Calculated properties

Within transition-state theory on HSE06-D3(BJ)//r²SCAN+rVV10 with a CCSD(T) cluster correction, the reaction O-SnMe3* + H2O → O-SnMe2(OH)* + CH4 (co-reactant's ligand exchange; following O-H* + SnMe4 → O-SnMe3* + CH4; the grafted Sn is bonded to one O of the surface) on hydroxylated α-cristobalite SiO₂(101) (single silanols, 4.9 OH/nm²) (1.63 nm² cell) (remark: r2SCAN+rVV10 missed its lab check on barriers) is found to have a log10 of the rate constant of crossing the barrier in s⁻¹ (from the adsorbed state, 300 °C) of -1.5 and a log10 of the rate constant of crossing the barrier in s⁻¹ (from the adsorbed state, 400 °C) of 0.7.

The reaction N-H* + SiH3(NEt2) → N-SiH3* + HNEt2 (first ligand exchange) on β-Si₃N₄(0001) (NH₂: 6.0/nm², NH: 6.0/nm²) (1.50 nm² cell) was studied in transition-state theory on rev-vdW-DF2//r²SCAN+rVV10 (remark: r2SCAN+rVV10 missed its lab check on barriers), where its log10 of the rate constant of crossing the barrier in s⁻¹ (from the adsorbed state, 100 °C) equals -3.0, its log10 of the rate constant of crossing the barrier in s⁻¹ (from the adsorbed state, 200 °C) equals 0.1, its log10 of the rate constant of crossing the barrier in s⁻¹ (from the adsorbed state, 300 °C) equals 2.1 and its log10 of the rate constant of crossing the barrier in s⁻¹ (from the adsorbed state, 400 °C) equals 3.5.